Relaxed structures from a DFT study of interstitial Ga near the interface of amorphous Al2O3 on amorphous InGaZn4O7

They can include metastable forms and reference structures, such as a clean host or a free molecule. Learned potentials proposed many of the starting structures, and made any amorphous part.

A periodic cell (Al52Ga12In11O155Zn44, charge +2, net moment 1 μB), relaxed in HSE06:
274
Lattice="11 0 0 0 11 0 0 0 25.5228" pbc="T T T"
Al 3.639 1.362 0.023
Zn 3.59 4.399 0.046
Zn 0.569 1.349 0.17
O 5.534 3.892 0.165
O 8.577 7.767 0.178
Al 10.707 4.592 0.342
Zn 2.261 6.976 0.363
Zn 10.532 7.909 0.427
Zn 5.105 8.645 0.368
Ga 6.66 0.504 0.504
O 7.019 9.737 0.578
In 7.587 5.829 0.661
O 3.219 8.847 0.779
Zn 8.627 2.31 1.407
O 3.003 5.611 1.43
O 6.018 7.202 1.418
O 3.968 1.865 1.688
O 10.434 1.554 1.806
O 6.881 1.356 2.116
O 7.769 3.982 2.054
O 10.87 4.475 2.124
O 0.873 7.597 2.101
In 7.739 8.441 2.107
In 5.73 3.188 2.25
Zn 4.475 6.515 2.37
Zn 1.365 5.695 2.563
O 8.668 6.584 2.564
Zn 2.377 8.878 2.602
Zn 10.665 10.881 2.731
O 9.524 9.333 2.949
Ga 3.055 0.951 3.015
O 1.663 10.674 3.005
Zn 0.32 2.783 3.149
O 4.878 4.861 3.299
Zn 10.472 7.658 3.513
In 8.92 4.811 3.636
O 3.785 7.884 3.629
O 6.941 9.545 3.649
Zn 6.292 0.607 3.838
O 2.161 2.412 3.791
O 4.377 10.988 3.837
O 5.508 2.508 4.353
O 1.938 5.436 4.445
Zn 5.269 8.911 4.446
In 3.43 3.839 4.578
Ga 8.633 9.97 4.593
O 10.254 0.137 4.748
O 10.179 3.378 4.679
Zn 5.733 5.708 4.837
O 0.927 8.379 4.86
O 9.936 6.304 5.036
Zn 1.055 10.339 4.996
Zn 2.601 7.272 5.078
O 7.554 4.997 5.282
O 7.638 0.366 5.366
O 6.323 7.347 5.591
Zn 4.215 0.438 5.716
In 0.356 4.812 5.724
O 8.909 8.613 5.82
Zn 9.363 1.495 5.895
Ga 8.109 6.844 5.901
In 6.4 3.199 6.144
O 4.596 4.613 6.062
O 2.35 0.147 6.193
O 4.991 9.685 6.215
In 10.756 7.952 6.564
O 1.723 3.518 6.667
O 3.209 7.634 6.875
Zn 6.579 10.708 6.881
O 5.341 1.394 7.04
Zn 1.426 1.597 6.957
O 8.131 2.418 7.114
Zn 5.26 8.049 7.236
O 0.494 6.135 7.419
Zn 2.745 9.524 7.402
O 10.627 1.369 7.569
O 0.773 9.268 7.714
O 8.608 6.841 7.752
Zn 4.571 5.032 7.953
O 6.154 3.96 8.18
Zn 2.233 6.755 8.268
O 6.681 9.567 8.447
Zn 9.64 2.801 8.469
Ga 1.871 3.737 8.51
Zn 4.15 1.123 8.555
O 5.505 6.663 8.571
Zn 10.984 10.754 8.614
Zn 6.871 2.24 8.695
Zn 7.209 5.573 8.688
O 2.461 2.023 8.881
Zn 10.18 5.722 8.914
O 3.75 10.237 8.949
O 3.018 5.011 9.12
O 8.709 4.452 9.211
In 8.194 8.388 9.173
O 0.276 3.924 9.372
O 9.376 10.047 9.632
O 5.61 1.349 9.927
O 2.38 7.517 9.985
Zn 5.598 10.18 10.03
O 8.48 2.004 10.052
O 10.374 7.037 10.331
O 1.037 10.881 10.286
Zn 5.417 7.087 10.443
O 7.432 7.005 10.527
Ga 8.395 0.286 10.668
In 2.729 9.497 10.655
In 2.088 1.57 10.949
Ga 8.31 3.716 10.877
Ga 1.016 7.134 11.128
Zn 3.298 4.976 11.177
O 4.715 8.741 11.169
Zn 0.259 4.242 11.319
Zn 10.624 9.791 11.284
Ga 5.328 2.402 11.394
O 6.57 3.791 11.431
O 7.035 10.36 11.385
O 3.609 3.064 11.475
O 3.398 0.175 11.83
O 9.469 4.789 11.803
Zn 8.937 6.886 11.835
O 1.157 8.75 11.995
O 9.523 0.249 12.144
O 0.613 2.497 12.114
O 1.506 5.582 12.094
O 4.751 5.966 12.123
O 9.407 8.648 12.619
Zn 6.466 5.182 12.83
Zn 5.261 8.336 12.885
Ga 10.118 1.722 12.971
Zn 7.958 9.842 13.054
O 5.55 1.58 13.161
O 8.586 2.728 13.256
Al 4.032 0.462 13.405
Zn 0.063 8.675 13.649
O 8.012 6.118 13.658
Zn 9.34 4.659 13.763
Al 1.393 5.707 14.046
O 2.678 7.32 14.017
Ga 4.127 6.192 14.059
Ga 7.109 2.2 14.234
Zn 1.453 2.588 14.187
Zn 4.332 3.093 14.201
O 2.964 4.608 14.224
O 0.028 6.856 14.213
O 6.657 8.546 14.151
O 3.1 1.61 14.264
O 4.28 9.874 14.317
O 6.204 3.952 14.42
O 0.136 4.219 14.358
O 0.019 1.284 14.452
O 7.232 10.945 14.626
O 1.295 9.728 14.794
Al 2.804 8.829 14.945
Al 7.686 7.3 14.971
Al 5.872 9.901 15.304
Al 0.368 0.037 15.572
O 7.892 1.968 15.938
O 9.101 7.889 15.895
O 1.403 5.697 16.002
O 4.314 5.778 15.978
Al 10.883 6.907 15.969
O 9.718 10.457 15.984
Al 8.173 0.269 16.106
Al 5.973 4.776 16.093
O 1.694 3.174 16.215
Al 0.134 4.211 16.207
Al 2.99 4.43 16.208
O 6.748 6.451 16.179
O 4.623 3.315 16.264
O 5.379 0.241 16.572
O 9.942 5.57 16.552
O 3.143 8.309 16.589
O 6.369 8.968 16.716
O 7.419 4.252 17.035
Al 9.739 9.053 17.045
O 0.933 0.545 17.067
O 0.341 8.275 17.054
Al 4.914 1.836 17.232
O 10.118 3.167 17.214
Al 1.67 1.99 17.539
Al 3.57 6.571 17.519
Al 8.075 2.684 17.571
Al 8.592 5.403 17.636
Al 6.452 7.506 17.798
O 7.766 10.954 17.799
O 3.099 4.835 17.934
Al 1.903 8.669 17.867
O 3.336 1.532 17.97
Al 6.104 10.276 18.032
O 6.266 2.402 18.275
O 5.093 6.537 18.431
O 7.805 6.659 18.58
O 2.444 7.24 18.674
O 9.532 9.464 18.731
O 2.258 10.054 18.847
O 8.987 1.909 18.934
O 1.222 2.991 18.918
Al 10.339 3.156 19.059
O 5.944 8.829 19.083
O 9.165 4.582 19.151
O 5.139 0.189 19.345
Al 9.007 0.172 19.271
Al 3.369 0.35 19.286
Al 2.57 4.234 19.509
Al 5.795 3.146 19.784
O 3.998 3.16 20.101
O 6.498 4.742 20.099
O 1.168 5.317 20.076
Al 5.232 5.967 20.114
Al 10.036 8.525 20.113
Al 8.199 5.656 20.209
O 0.761 8.435 20.157
O 10.712 0.272 20.29
Al 2.046 6.987 20.374
O 9.354 7.02 20.494
Al 1.213 10.165 20.453
O 3.601 5.615 20.636
Al 5.054 8.673 20.606
O 7.806 10.889 20.574
O 2.478 0.434 20.808
Al 6.15 0.394 20.92
O 10.603 3.048 20.904
O 3.33 8.36 21.003
O 5.926 2.113 21.193
O 5.883 7.196 21.209
Al 0.617 4.378 21.433
Al 10.779 1.463 21.675
O 9.543 9.214 21.673
O 5.319 10.024 21.666
Al 4.251 2.67 21.865
O 2.242 3.774 22.041
O 8.4 5.575 22.058
O 1.859 6.649 22.155
Al 9.05 7.317 22.224
Al 8.449 10.528 22.246
O 0.977 10.09 22.381
O 9.269 1.174 22.538
Al 3.315 5.36 22.528
Al 2.372 0.341 22.604
O 3.978 1.174 22.781
O 4.738 4.117 22.822
Al 3.001 8.091 22.772
O 1.094 1.646 22.935
O 6.865 0.351 22.978
O 10.818 4.815 22.964
O 7.655 7.955 23.029
Al 5.999 7.24 23.109
O 4.236 6.849 23.172
O 10.464 7.511 23.288
O 7.579 3.405 23.406
Al 8.985 4.596 23.359
Al 10.642 9.329 23.393
Al 5.085 10.581 23.396
O 3.282 9.864 23.497
Al 7.918 1.689 23.554
Al 0.843 6.368 23.666
Al 1.667 3.289 23.778
O 8.989 9.976 23.91
Al 6.064 4.236 24.008
O 2.299 5.107 24.09
O 5.773 8.891 24.09
O 6.552 5.897 24.228
O 1.955 7.885 24.227
Al 7.726 8.91 24.564
O 3.038 2.754 24.757
Al 2.138 9.585 25.013
O 5.069 0.426 25.08
O 0.415 3.179 25.099
O 9.098 4.752 25.134
O 0.318 9.551 25.102
O 8.019 1.487 25.272
O 0.365 6.158 25.427
O 2.194 0.337 25.492

A periodic cell (Al52Ga12In11O155Zn44, charge +1), relaxed in HSE06:
274
Lattice="11 0 0 0 11 0 0 0 25.5228" pbc="T T T"
Al 3.617 1.37 0.016
Zn 3.575 4.406 0.05
Zn 0.548 1.362 0.155
O 5.517 3.895 0.166
O 8.568 7.785 0.17
Al 10.68 4.614 0.34
Zn 2.246 6.979 0.349
Zn 10.52 7.933 0.447
Zn 5.093 8.661 0.366
Ga 6.645 0.516 0.492
O 7.002 9.748 0.563
In 7.576 5.846 0.66
O 3.205 8.863 0.764
Zn 8.621 2.311 1.408
O 2.993 5.627 1.424
O 6.008 7.221 1.412
O 3.958 1.871 1.679
O 10.435 1.568 1.802
O 7.772 3.989 2.047
O 6.873 1.371 2.099
O 10.858 4.49 2.125
O 0.873 7.608 2.097
In 7.745 8.459 2.092
In 5.726 3.197 2.245
Zn 4.468 6.526 2.367
O 8.647 6.591 2.547
Zn 1.364 5.707 2.566
Zn 2.378 8.892 2.589
Zn 10.702 10.893 2.721
O 9.546 9.353 2.906
Ga 3.065 0.961 3.022
O 1.68 10.682 3.008
Zn 0.335 2.787 3.143
O 4.864 4.863 3.28
Zn 10.485 7.692 3.526
In 8.946 4.816 3.615
O 3.791 7.912 3.61
O 6.966 9.605 3.603
O 4.395 0.004 3.831
Zn 6.307 0.645 3.839
O 2.174 2.427 3.79
O 5.536 2.533 4.343
O 1.958 5.446 4.436
Zn 5.299 8.945 4.381
In 3.443 3.842 4.611
Ga 8.655 10.013 4.552
O 10.287 0.155 4.728
O 10.204 3.375 4.679
Zn 5.772 5.682 4.794
O 0.924 8.379 4.862
O 9.966 6.295 4.995
Zn 1.06 10.331 5.031
Zn 2.599 7.294 5.055
O 7.684 0.421 5.327
O 7.59 4.992 5.269
O 6.362 7.355 5.456
Zn 4.248 0.419 5.724
In 0.384 4.811 5.717
O 8.936 8.624 5.728
Ga 8.134 6.861 5.838
Zn 9.417 1.53 5.882
O 4.648 4.621 6.058
O 2.386 0.136 6.191
In 6.441 3.2 6.155
O 5.124 9.712 6.168
O 1.788 3.526 6.636
In 10.74 7.934 6.576
O 3.227 7.684 6.836
Zn 6.657 10.779 6.88
O 5.363 1.425 7.006
Zn 1.497 1.607 6.958
O 8.179 2.418 7.123
Zn 5.258 8.048 7.09
O 0.552 6.132 7.397
Zn 2.727 9.537 7.456
O 10.694 1.399 7.556
O 8.732 6.908 7.668
O 0.758 9.308 7.655
Zn 4.671 5.063 7.953
O 6.248 4.001 8.184
Zn 2.293 6.76 8.24
O 5.644 6.728 8.397
Zn 9.713 2.818 8.474
Ga 1.948 3.751 8.488
O 6.838 9.749 8.484
Zn 4.221 1.117 8.552
Zn 0.062 10.795 8.632
Zn 6.96 2.287 8.735
Zn 7.326 5.627 8.682
O 2.536 2.04 8.869
Zn 10.291 5.718 8.947
O 3.821 10.236 8.925
O 3.086 5.044 9.056
In 8.305 8.467 9.089
O 8.796 4.476 9.208
O 0.37 3.936 9.38
O 9.493 10.079 9.654
O 5.669 1.379 9.908
O 2.446 7.574 9.935
O 8.585 2.034 10.053
Zn 5.715 10.226 10.076
O 10.489 7.059 10.315
Zn 5.524 7.186 10.254
O 1.155 10.882 10.276
O 7.571 7.054 10.391
Ga 8.516 0.319 10.69
In 2.867 9.505 10.685
Ga 8.406 3.741 10.899
In 2.176 1.586 10.953
Zn 3.422 5.015 11.136
Ga 1.124 7.156 11.12
O 4.855 8.778 11.186
Zn 0.377 4.258 11.35
Zn 10.738 9.813 11.308
Ga 5.406 2.404 11.398
O 7.128 10.469 11.42
O 3.688 3.087 11.494
O 6.687 3.737 11.482
O 4.984 5.962 11.644
O 3.506 0.203 11.816
O 9.577 4.821 11.791
Zn 9.007 6.911 11.783
O 1.262 8.756 12.02
O 9.658 0.278 12.143
O 0.699 2.5 12.118
O 1.62 5.613 12.083
O 9.471 8.665 12.593
Zn 6.405 5.245 12.79
Zn 5.287 7.93 12.84
Ga 10.195 1.755 12.992
Zn 7.955 9.787 13.045
O 5.621 1.596 13.162
O 8.675 2.768 13.282
Al 4.12 0.45 13.412
O 8.035 6.124 13.606
Zn 0.114 8.638 13.654
Zn 9.441 4.741 13.765
Zn 4.342 3.158 14.095
Al 1.478 5.756 14.068
O 2.613 7.313 14.141
O 6.711 8.526 14.13
O 3.181 1.624 14.229
Ga 7.151 2.279 14.201
Zn 1.529 2.57 14.205
O 0.005 6.81 14.205
O 0.252 4.218 14.318
O 3.059 4.691 14.283
Ga 4.21 6.321 14.26
O 4.27 9.882 14.35
O 6.231 3.982 14.41
O 0.056 1.31 14.495
O 7.223 10.921 14.63
O 1.279 9.73 14.834
Al 7.703 7.265 14.944
Al 2.809 8.86 14.979
Al 5.881 9.844 15.254
Al 0.361 0.043 15.605
O 7.903 1.989 15.93
O 9.111 7.835 15.912
Al 10.823 6.844 15.969
O 9.694 10.441 15.981
Al 8.167 0.277 16.066
Al 5.985 4.733 16.098
O 1.378 5.722 16.059
O 4.363 5.788 16.115
O 1.841 3.171 16.163
O 4.655 3.306 16.244
Al 0.269 4.224 16.16
Al 3.098 4.397 16.25
O 6.863 6.368 16.216
O 9.859 5.417 16.423
O 5.313 0.22 16.565
O 3.148 8.331 16.632
O 6.375 8.959 16.718
Al 9.741 9.034 17.03
O 0.883 0.533 17.118
O 7.333 4.136 17.138
O 0.308 8.222 17.077
Al 4.733 1.792 17.181
O 10.678 3.063 17.307
Al 8.501 5.379 17.546
Al 1.41 2.11 17.558
Al 7.712 2.471 17.648
Al 3.55 6.566 17.587
O 7.686 0.102 17.783
Al 6.454 7.527 17.835
O 3.188 1.564 17.948
Al 1.872 8.665 17.863
O 3.104 4.821 17.99
Al 6.042 10.297 18.004
O 6.056 2.324 18.323
O 5.072 6.614 18.501
O 7.789 6.635 18.577
O 2.396 7.244 18.699
O 9.455 9.501 18.698
O 8.95 1.984 18.849
O 2.185 10.045 18.866
O 1.279 2.949 19.142
Al 10.345 3.204 19.07
O 9.207 4.624 19.064
O 5.997 8.872 19.102
O 5.023 0.151 19.337
Al 8.982 0.23 19.252
Al 3.251 0.395 19.252
Al 2.547 4.22 19.56
Al 5.705 3.157 19.819
O 6.475 4.728 20.088
O 1.139 5.342 20.105
Al 9.974 8.558 20.087
O 3.951 3.154 20.16
Al 8.224 5.647 20.155
Al 5.221 5.974 20.151
O 0.697 8.452 20.183
O 10.651 0.31 20.274
Al 1.99 7.007 20.39
O 9.328 7.039 20.471
Al 1.157 10.181 20.451
O 7.764 10.965 20.55
Al 5.032 8.689 20.589
O 3.591 5.61 20.669
O 2.42 0.442 20.816
Al 6.077 0.393 20.856
O 10.495 3.084 20.938
O 3.31 8.365 21.004
O 5.883 2.101 21.207
O 5.859 7.217 21.225
Al 0.582 4.375 21.436
O 9.467 9.236 21.642
Al 10.739 1.488 21.676
O 5.309 10.03 21.667
Al 4.212 2.667 21.901
O 8.396 5.57 22.02
O 2.206 3.791 22.064
O 1.842 6.669 22.168
Al 9.02 7.328 22.198
Al 8.4 10.558 22.23
O 0.913 10.123 22.381
O 9.235 1.186 22.538
Al 3.288 5.371 22.54
Al 2.325 0.351 22.604
O 3.934 1.172 22.802
O 4.711 4.117 22.844
Al 2.986 8.097 22.773
O 1.052 1.669 22.939
O 6.841 0.353 23.01
O 10.802 4.833 22.974
O 7.638 7.941 23.04
Al 5.975 7.252 23.113
O 4.213 6.855 23.19
Al 8.964 4.607 23.343
O 10.438 7.533 23.261
O 7.555 3.418 23.402
Al 10.602 9.345 23.394
Al 5.066 10.592 23.391
O 3.248 9.867 23.484
Al 7.889 1.701 23.555
Al 0.809 6.389 23.663
Al 1.633 3.315 23.788
O 8.96 9.988 23.895
Al 6.046 4.244 24.014
O 2.275 5.127 24.107
O 5.749 8.899 24.083
O 6.534 5.903 24.229
O 1.925 7.901 24.227
Al 7.707 8.92 24.555
O 3.004 2.767 24.764
Al 2.113 9.594 25.006
O 5.046 0.431 25.08
O 0.386 3.197 25.107
O 9.075 4.768 25.121
O 0.29 9.567 25.101
O 8.01 1.502 25.271
O 0.333 6.181 25.425
O 2.17 0.347 25.476
